Computed values

Q: What does DFT-PBEsol give for PbMgSeTe (space group R3m)?
A: The hole mass (harmonic mean over directions) is 0.274 m_e.

Q: What does LAK give for ZnTe (zinc telluride) (ε_biax = -1% in the (001) plane)?
A: The hole mass (harmonic mean over directions) is 0.237 m_e, the energy relative to the unstrained cell is 2.151 meV/atom and the mean in-plane stress, positive in tension is -1.064 GPa.
In the lab, unstrained ZnTe (zincblende, F-43m) shows a hole mass of 0.65 m_e.

Q: What does DFT (LDA) give for tetragonal barium dioxide (under 5 GPa pressure)?
A: The hole mass (harmonic mean over directions) is 2.837 m_e.

Task: estimate the DFT-r2SCAN result for ScAlGaN3 (space group P3m1).
Answer: hole mass (harmonic mean over directions) 0.706 m_e

Task: estimate the r2SCAN+D3(BJ) result for ordered In0.5Al0.5N (space group Pmc21).
Answer: hole mass (harmonic mean over directions) 0.583 m_e

Task: estimate the DFT-PBEsol result for ordered ZnS0.5Te0.5 (space group R3m) (-1.5% axial strain in the [0001] direction).
Answer: hole mass (harmonic mean over directions) 0.199 m_e, shear modulus (Hill average) 27.33 GPa, Young's modulus (Hill average) 71.56 GPa, elastic constant C11 103.8 GPa and elastic constant C12 41.12 GPa

Task: estimate the DFT-PBE result for ScAlN2 (space group P3m1) (-1.5% biaxial strain in the (0001) plane).
Answer: hole mass (harmonic mean over directions) 2.585 m_e, energy relative to the unstrained cell 4.371 meV/atom and mean in-plane stress, positive in tension -3.721 GPa

Task: estimate the DFT-PBE result for AlN (aluminium nitride) (ε_biax = +1% in the (0001) plane).
Answer: hole mass (harmonic mean over directions) 0.647 m_e, energy relative to the unstrained cell 2.830 meV/atom and mean in-plane stress, positive in tension 4.312 GPa

Q: What does DFT (LDA) give for zincblende Si0.5Ge0.5?
A: The hole mass (harmonic mean over directions) is 0.165 m_e.

Task: estimate the DFT-PBEsol result for Ca3CdO4 (space group Pm-3m) (remark: doubtful).
Answer: hole mass (harmonic mean over directions) 0.832 m_e

Task: estimate the rev-vdW-DF2 result for β-cristobalite-type germanium oxide (space group I-42d) (remark: doubtful).
Answer: hole mass (harmonic mean over directions) 5.261 m_e

Q: What does DFT-PBEsol give for N2Sr2Zn (space group I4/mmm) (in the unit cell of Ca2ZnN2)?
A: The hole mass (harmonic mean over directions) is 0.572 m_e.

Task: estimate the rVV10 result for RbS2Y (space group R-3m).
Answer: hole mass (harmonic mean over directions) 0.561 m_e

Q: What does GLLB-SC give for InI (indium monoiodide) (space group Cmcm) (under 1 GPa pressure)?
A: The hole mass (harmonic mean over directions) is 0.173 m_e.

Q: What does vdW-DF-C09 give for ordered In0.5Al0.5P (space group P-4m2) (in the unit cell of GaAlP2)?
A: The hole mass (harmonic mean over directions) is 0.280 m_e.

Q: What does DFT-PBEsol give for zinc-blende ZnS (space group F-43m) (+3% biaxial strain in the (001) plane)?
A: The hole mass (harmonic mean over directions) is 0.347 m_e, the energy relative to the unstrained cell is 9.104 meV/atom and the mean in-plane stress, positive in tension is 2.550 GPa.
In experiments on unstrained ZnS (zincblende, F-43m), the hole mass is 0.59 m_e (300 K).

Q: What does DFT-PBEsol give for BeCdSSe (space group P3m1) ((0001) plane strained biaxially by -2.25%, remaining dimensions unchanged)?
A: The hole mass (harmonic mean over directions) is 0.331 m_e, the energy relative to the unstrained cell is 8.578 meV/atom and the mean in-plane stress, positive in tension is -3.133 GPa.

Task: estimate the DFT-PBEsol result for GeS2 (germanium disulphide) (space group I-42d) (in the unit cell of GeSe2).
Answer: hole mass (harmonic mean over directions) 1.613 m_e

Q: What does DFT (LDA) give for MgO3Zn2 (space group I4/mmm) (-1.5% axial strain in the [001] direction) (remark: doubtful)?
A: The hole mass (harmonic mean over directions) is 1.075 m_e.

Q: What does WC give for GaAl3Sb4 (space group I-42m)?
A: The hole mass (harmonic mean over directions) is 0.138 m_e.

Q: What does mBJ give for antifluorite dipotassium sulfide (remark: doubtful)?
A: The hole mass (harmonic mean over directions) is 5.385 m_e.

Task: estimate the DFT (LDA) result for Li2ZrN2 (space group P-3m1) (-0.8% biaxial strain in the (0001) plane).
Answer: hole mass (harmonic mean over directions) 0.502 m_e, energy relative to the unstrained cell 1.885 meV/atom and mean in-plane stress, positive in tension -3.477 GPa

Task: estimate the optB86b-vdW result for α-elemental boron ((0001) plane strained biaxially by -3%, remaining dimensions unchanged).
Answer: hole mass (harmonic mean over directions) 0.257 m_e, energy relative to the unstrained cell 25.29 meV/atom and mean in-plane stress, positive in tension -19.76 GPa
Experimentally, unstrained B (β-rhombohedral, R-3m) has a hole mass of 1.8 m_e.

Task: estimate the DFT-r2SCAN result for antifluorite disodium selenide (space group Fm-3m).
Answer: hole mass (harmonic mean over directions) 0.886 m_e